Computed values

| Crystal | Space group | Case | Theory | Work function Φ [eV] |
|---|---|---|---|---|
| 1T-CrTe2 | P-3m1 | sheet, 2 layers | optB88-vdW | 5.28 |
| mitrofanovite Pt₃Te₄ | - | (10-11) facet, film thickness 6.9 Å | GGA-PBE | 4.74 |
| nickeline (nickel arsenide) | P6₃/mmc, hexagonal | (11-20) facet, film thickness 3.6 Å | LDA | 4.86 |
| Hf1 Ni1 Si2 | Pmn2₁, orthorhombic | (100) facet, film thickness 3.8 Å | GGA-PBEsol | 4.47 |